Computed values

| compound | symmetry | case | theory | surface energy [J/m²] |
|---|---|---|---|---|
| WMoSb2 | P-6m2 | (11-20) surface, 5.4 Å film | PET-OMat-S (machine-learned potential) | 0.49 |
| zinc-blende GaN | F-43m | (110) surface, 9.5 Å film | r2SCAN | 2.02 |